Calculated properties

Formula	System	Method	Remark	Result
solid Sc(C5HMe4)2(allyl) (C5HMe4 has SMILES Cc1c(C)c(C)[cH-]c1C)	crystal of discrete molecules packed in P21/c, 4 f.u. in the primitive cell	rev-vdW-DF2	-	dens. 1.219 g/cm^3; unique-axis cell parameter 14.609 Å
S-site Se in free-standing 1T-PtS2 single layer	-	HSE06 hybrid DFT	a hybrid suits the metal reservoir poorly; a lower bound, as the guest's own compounds aren't counted; not checked against measurements	neutral-state formation energy at Pt-rich chemical potentials, with solid selenium as the Se source -0.73 eV; neutral-state formation energy at S-rich chemical potentials, with solid selenium as the Se source -0.01 eV